At the optB88-vdW on rev-vdW-DF2 geometries level, an ordered monolayer of the carboxylic acid C8H8O2 (R-COOH → RCOO* + H*, R = benzyl, H* on a surface anion) on bare (001) surface of the monoclinic polymorph of HfO2 (surface density 3.79 molecules per nm², 2 in each cell) (remark: this kind of calculation missed its lab check; such changes were mostly too negative; the surface may rebuild to a lower form; includes a rearrangement of the surface) shows a work function change upon coating (vacuum level shift, no band bending) of -1.64 eV.